Computed values

Task: estimate the r2SCAN result for La12GeSi6 (space group No. 204).
Answer: Fermi-level DOS projected onto La 5d orbitals (per eV per La atom) 0.84, Fermi-level DOS projected onto La 4f orbitals (per eV per La atom) 0.071, Fermi-level DOS projected onto Ge 4s orbitals (per eV per Ge atom) 0.012, Fermi-level DOS projected onto Ge 4p orbitals (per eV per Ge atom) 0.030 and Fermi-level DOS projected onto Si 3p orbitals (per eV per Si atom) 0.083

Q: What does r2SCAN+rVV10 give for Y8Sb3Te4S (space group No. 166)?
A: The Fermi-level DOS projected onto Y 4d orbitals (per eV per Y atom) is 0.60, the Fermi-level DOS projected onto Sb 5s orbitals (per eV per Sb atom) is 0.004, the Fermi-level DOS projected onto Sb 5p orbitals (per eV per Sb atom) is 0.071, the Fermi-level DOS projected onto Te 5s orbitals (per eV per Te atom) is 0.005, the Fermi-level DOS projected onto Te 5p orbitals (per eV per Te atom) is 0.074 and the Fermi-level DOS projected onto S 3p orbitals (per eV per S atom) is 0.028.

Q: What does r2SCAN give for AgCo5Se8 (space group Cm)?
A: The Fermi-level DOS projected onto Ag 4d orbitals (per eV per Ag atom) is 0.030, the Fermi-level DOS projected onto Co 3d orbitals (per eV per Co atom) is 0.29 and the Fermi-level DOS projected onto Se 4p orbitals (per eV per Se atom) is 0.19.

Task: estimate the r2SCAN result for intermetallic Zr4ZnAl (space group No. 97).
Answer: Fermi-level DOS projected onto Zr 4d orbitals (per eV per Zr atom) 0.78, Fermi-level DOS projected onto Zn 3d orbitals (per eV per Zn atom) 0.013 and Fermi-level DOS projected onto Al 3p orbitals (per eV per Al atom) 0.26

Q: What does r2SCAN give for Y8Zn2Ga (space group C2/m)?
A: The Fermi-level DOS projected onto Y 4d orbitals (per eV per Y atom) is 0.82, the Fermi-level DOS projected onto Zn 3d orbitals (per eV per Zn atom) is 0.014, the Fermi-level DOS projected onto Ga 4s orbitals (per eV per Ga atom) is 0.032 and the Fermi-level DOS projected onto Ga 4p orbitals (per eV per Ga atom) is 0.32.

Task: estimate the r2SCAN result for intermetallic Sc5Zr5Sn6 (space group No. 38).
Answer: Fermi-level DOS projected onto Sc 3d orbitals (per eV per Sc atom) 0.72, Fermi-level DOS projected onto Zr 4d orbitals (per eV per Zr atom) 0.60, Fermi-level DOS projected onto Sn 5s orbitals (per eV per Sn atom) 0.003 and Fermi-level DOS projected onto Sn 5p orbitals (per eV per Sn atom) 0.053

Q: What does r2SCAN give for Pd5In2Ge (palladium indium germanide) (space group No. 55)?
A: The Fermi-level DOS projected onto Pd 4d orbitals (per eV per Pd atom) is 0.25, the Fermi-level DOS projected onto In 5s orbitals (per eV per In atom) is 0.048, the Fermi-level DOS projected onto In 5p orbitals (per eV per In atom) is 0.39, the Fermi-level DOS projected onto Ge 4s orbitals (per eV per Ge atom) is 0.089 and the Fermi-level DOS projected onto Ge 4p orbitals (per eV per Ge atom) is 0.28.

Q: What does r2SCAN+rVV10 give for ordered NbSe0.5S1.5 (space group No. 166)?
A: The Fermi-level DOS projected onto Nb 4d orbitals (per eV per Nb atom) is 1.19, the Fermi-level DOS projected onto Se 4p orbitals (per eV per Se atom) is 0.23 and the Fermi-level DOS projected onto S 3p orbitals (per eV per S atom) is 0.22.

Task: estimate the r2SCAN result for intermetallic Y2IrPtAl4 (space group No. 38).
Answer: Fermi-level DOS projected onto Y 4d orbitals (per eV per Y atom) 0.83, Fermi-level DOS projected onto Ir 5d orbitals (per eV per Ir atom) 0.39, Fermi-level DOS projected onto Pt 5d orbitals (per eV per Pt atom) 0.18 and Fermi-level DOS projected onto Al 3p orbitals (per eV per Al atom) 0.39

Q: What does r2SCAN give for AuAl (space group Pnma)?
A: The Fermi-level DOS projected onto Au 5d orbitals (per eV per Au atom) is 0.056 and the Fermi-level DOS projected onto Al 3p orbitals (per eV per Al atom) is 0.23.

Task: estimate the r2SCAN result for Ti3MnRh2Al3 (space group P-62m).
Answer: Fermi-level DOS projected onto Ti 3d orbitals (per eV per Ti atom) 0.62, Fermi-level DOS projected onto Mn 3d orbitals (per eV per Mn atom) 0.34, Fermi-level DOS projected onto Rh 4d orbitals (per eV per Rh atom) 0.40 and Fermi-level DOS projected onto Al 3p orbitals (per eV per Al atom) 0.28

Task: estimate the r2SCAN result for intermetallic CaMg2Zn2In2 (space group No. 166).
Answer: Fermi-level DOS projected onto Ca 3d orbitals (per eV per Ca atom) 0.46, Fermi-level DOS projected onto Zn 3d orbitals (per eV per Zn atom) 0.007, Fermi-level DOS projected onto In 5s orbitals (per eV per In atom) 0.013 and Fermi-level DOS projected onto In 5p orbitals (per eV per In atom) 0.43